crystal, symmetry, system, method, remark, substitutional energy [eV]
Li2BeSiTe4, #82, "Zn_{Li} (site 1 of 2), 1 of 8 replaced", optB86b-vdW, doubtful: it includes the strain energy of another functional's geometry, 2.05
intermetallic La2Rh3PdGa4, #21, "Sn_{Ga} (site 1 of 3), 1 of 12 replaced", GGA-PBEsol, -, 0.16
zircon-type scandium vanadate, -, "P_{V}, 1 of 6 replaced", HSE, doubtful, -0.15
antarcticite (CaH12O6Cl2), -, "N_{O} (3-fold site), 1 of 12 replaced", r²SCAN+D3(BJ)-ATM, -, 4.14
lanthanum chromium sulfide (LaCrS3), #62, "P_{S} (next to 2 Cr), 1 of 24 replaced", r²SCAN+rVV10, -, 2.23
Sc6SiS5, C2/m, "Ge substituting for Si, 1 in 4", GGA-PBEsol, -, -0.22
titanium nickel silicide (TiNi3Si8), #12, "Al_{Si} (site 2 of 4), 1 of 24 replaced", PET-MAD-S 1.6 (machine-learned potential), -, -0.67
LiNiH3, Pm-3m, "O substituting for H, 1 in 24", r²SCAN, -, -1.70